{"formula": "hexagonal PF₅", "sg": "P6₃/mmc", "xc": "PET-MAD-S 1.6+D3(BJ) (machine-learned potential)", "frequency of the lowest Γ-point optical mode (negative values denote imaginary frequencies) [cm⁻¹]": 55.88}
{"formula": "A15 Ti₃Ir", "case": "(001)-plane biaxial strain: +1.2%", "xc": "SevenNet-l3i5 (machine-learned potential)", "frequency of the lowest Γ-point optical mode (negative values denote imaginary frequencies) [cm⁻¹]": 85.76}
{"formula": "cubic Pd₃In", "sg": "Pm3̄m", "case": "+1% [001] uniaxial strain", "xc": "DFT (LDA)", "frequency of the lowest Γ-point optical mode (negative values denote imaginary frequencies) [cm⁻¹]": 125.9}
{"formula": "monoclinic Ta₂VCo₂Cu", "sg": "C2/m", "xc": "MACE-MPA-0 (machine-learned potential)", "frequency of the lowest Γ-point optical mode (negative values denote imaginary frequencies) [cm⁻¹]": 68.15}
{"formula": "tetragonal InGaAl₂N₄", "sg": "P4̄2m", "xc": "DFT-PBEsol", "frequency of the lowest Γ-point optical mode (negative values denote imaginary frequencies) [cm⁻¹]": 152.9, "isotropic average of the lattice thermal conductivity tensor at 300 K [W/(m K)]": 83.86, "lattice thermal conductivity κ_⊥ (normal to c) at 300 K [W/(m K)]": 91.10, "κ_L,c(300 K) [W/(m K)]": 69.37, "isotropic average of the lattice thermal conductivity tensor at 300 K in the absence of isotopic disorder [W/(m K)]": 85.55}
{"formula": "rhombohedral In₅Al₂As₄P₃", "sg": "R3m", "case": "shear strain of +6.75% between the [11̄00] and [0001] directions", "xc": "PET-MAD-S 1.6 (machine-learned potential)", "frequency of the lowest Γ-point optical mode (negative values denote imaginary frequencies) [cm⁻¹]": 27.55}
{"formula": "NiAgIn4", "sg": "P4/mmm", "xc": "PET-OMat-S (machine-learned potential)", "frequency of the lowest Γ-point optical mode (negative values denote imaginary frequencies) [cm⁻¹]": 69.19}
{"formula": "tetragonal perovskite KNbO₃", "case": "-3% [001] uniaxial strain", "xc": "PET-MAD-S 1.6 (machine-learned potential)", "frequency of the lowest Γ-point optical mode (negative values denote imaginary frequencies) [cm⁻¹]": -175.6}
{"formula": "tetragonal ScAu₂Sn", "sg": "P4/mmm", "xc": "hybrid DFT (HSE06)", "frequency of the lowest Γ-point optical mode (negative values denote imaginary frequencies) [cm⁻¹]": 35.85}
{"formula": "hexagonal MgRhAl", "sg": "P6̄2m", "xc": "PET-MAD-S 1.6 (machine-learned potential)", "frequency of the lowest Γ-point optical mode (negative values denote imaginary frequencies) [cm⁻¹]": 114.6}
{"formula": "tetragonal Ti₂Pd₂Au₂InAl", "sg": "P4̄m2", "xc": "PET-OMat-S (machine-learned potential)", "frequency of the lowest Γ-point optical mode (negative values denote imaginary frequencies) [cm⁻¹]": 26.66}
{"formula": "rhombohedral InAl₄AsSb₄", "sg": "R3m", "xc": "DFT-PBEsol", "frequency of the lowest Γ-point optical mode (negative values denote imaginary frequencies) [cm⁻¹]": 29.84}
{"formula": "chalcopyrite AgGaTe₂", "case": "(110)-plane biaxial strain: -1.5%", "xc": "DFT-PBEsol", "frequency of the lowest Γ-point optical mode (negative values denote imaginary frequencies) [cm⁻¹]": 27.91}
{"formula": "hexagonal Hf₂GeN", "sg": "P6₃/mmc", "case": "(0001)-plane biaxial strain: +1.2%", "xc": "SevenNet-l3i5 (machine-learned potential)", "frequency of the lowest Γ-point optical mode (negative values denote imaginary frequencies) [cm⁻¹]": 50.63}
{"formula": "SnS2", "sg": "Fd-3m", "xc": "optPBE-vdW", "frequency of the lowest Γ-point optical mode (negative values denote imaginary frequencies) [cm⁻¹]": 60.42}
{"formula": "Sc2HfO", "sg": "P63/mmc", "xc": "SevenNet-0 (machine-learned potential)", "remark": "doubtful: it relaxed to a cell whose proportions differ from the given one's by over 8%", "frequency of the lowest Γ-point optical mode (negative values denote imaginary frequencies) [cm⁻¹]": -355.3}
{"formula": "orthorhombic NbTiMo₂", "sg": "Imm2", "xc": "PET-OMAD-S (machine-learned potential)", "frequency of the lowest Γ-point optical mode (negative values denote imaginary frequencies) [cm⁻¹]": 172.0}
{"formula": "cubic ZrRuNiMg", "sg": "F4̄3m", "xc": "hybrid DFT (HSE06)", "frequency of the lowest Γ-point optical mode (negative values denote imaginary frequencies) [cm⁻¹]": 182.4}
{"formula": "rhombohedral Ga₅N₄Sb", "sg": "R3m", "xc": "DFT (r2SCAN)", "frequency of the lowest Γ-point optical mode (negative values denote imaginary frequencies) [cm⁻¹]": 35.35}
{"formula": "MgZrCu", "sg": "P4/nmm", "xc": "DFT-PBEsol", "frequency of the lowest Γ-point optical mode (negative values denote imaginary frequencies) [cm⁻¹]": 94.73, "phonon resistivity ρ_ph perpendicular to c at T = 300 K [μΩ-cm]": 16.26, "phonon resistivity ρ_ph parallel to c at T = 300 K [μΩ-cm]": 21.60, "total EPC strength λ": 0.367, "average distance an electron travels between collisions at 300 K [nm]": 9.301}
{"formula": "Ga6AlAsSb6", "sg": "Imm2", "xc": "hybrid DFT (HSE06)", "frequency of the lowest Γ-point optical mode (negative values denote imaginary frequencies) [cm⁻¹]": 41.57}
{"formula": "InGa3Te2S2", "sg": "P3m1", "case": "+2.25% shear strain between [1-100] and [11-20]", "xc": "PET-MAD-S 1.6+D3(BJ) (machine-learned potential)", "frequency of the lowest Γ-point optical mode (negative values denote imaginary frequencies) [cm⁻¹]": 20.61}
{"formula": "rhombohedral CsClF₂", "sg": "R3̄m", "xc": "DFT (r2SCAN)", "frequency of the lowest Γ-point optical mode (negative values denote imaginary frequencies) [cm⁻¹]": 48.00, "ε_∞ (isotropic average)": 2.044, "directionally averaged long-wavelength refractive index": 1.430, "birefringence (n_e − n_o)": 0.199}
{"formula": "SbS2", "sg": "C2/m", "case": "+1% biaxial strain in the (001) plane", "xc": "HSE06+D3(BJ)", "frequency of the lowest Γ-point optical mode (negative values denote imaginary frequencies) [cm⁻¹]": 20.41}